When C on Si's site next to S on Si's site in diamond cubic Si (Fd-3m) (charge +1, spin 1/2, about C3v symmetry, nucleus: Si with 4 Si at 2.35 to 2.36 Å, 5.53 Å from the atom with the most spin, mean of 3 alike) is calculated with DFT-HSE06 (remark: sensitive to the k-mesh; rough, as it's sensitive to the k-mesh; the isotropic part lacks core polarization), the eigenvalue of A(²⁹Si) closest to zero is -6.59 MHz, the median-magnitude eigenvalue of A(²⁹Si) is -7.01 MHz and the ²⁹Si principal hyperfine coupling constant of largest magnitude is -12.5 MHz.

We ran DFT-HSE06 on N on C's site next to O on C's site in 4H-SiC (P63mc) (4H polytype, charge 0, spin 1/2, on the hexagonal site of C and the quasi-cubic site of C, about Cs symmetry, nucleus: Si with 4 C at 1.87 to 1.90 Å, 3.1 Å from the atom with the most spin, mean of 2 alike) (remark: this charge is never the stable one; the isotropic part lacks core polarization) and found that its eigenvalue of A(²⁹Si) closest to zero is -37.1 MHz, its median-magnitude eigenvalue of A(²⁹Si) is -37.4 MHz and its ²⁹Si principal hyperfine coupling constant of largest magnitude is -39.4 MHz.

When a F substitutional on O next to a missing Si atom in disilicon dinitride oxide (Cmc2<sub>1</sub>) (charge -2, spin 1/2, about C1 symmetry, nucleus: Si with 1 O at 1.63 Å and 3 N at 1.68 to 1.76 Å, 1.68 Å from the atom with the most spin, mean of 2 alike) is calculated with DFT-HSE06 (remark: the isotropic part lacks core polarization), the eigenvalue of A(²⁹Si) closest to zero is 26.9 MHz, the median-magnitude eigenvalue of A(²⁹Si) is 33.9 MHz and the ²⁹Si principal hyperfine coupling constant of largest magnitude is 34.8 MHz.

We ran DFT-HSE06 on a B substitutional on Si next to a Mg substitutional on Si in quartz (silica) (P3<sub>2</sub>21) (charge 0, spin 1/2, about C1 symmetry, nucleus: Si with 4 O at 1.59 to 1.72 Å, 2.43 Å from the atom with the most spin) (remark: the isotropic part lacks core polarization) and found that its eigenvalue of A(²⁹Si) closest to zero is 10.9 MHz, its median-magnitude eigenvalue of A(²⁹Si) is 12.5 MHz and its ²⁹Si principal hyperfine coupling constant of largest magnitude is 13.3 MHz.